Computed values

We ran rev-vdW-DF2 on an antiparallel bilayer of WSi2N4 on MoSi2N4 midway between AbBcBbA BaAcAaB and AbBcBbA CbBaBbC stacking (stacking listed bottom to top, anions in uppercase, layers strained to a common in-plane lattice constant) (remark: not checked against measurements) and found that its change in electrostatic potential from the bottom vacuum to the top vacuum is 1.1 mV.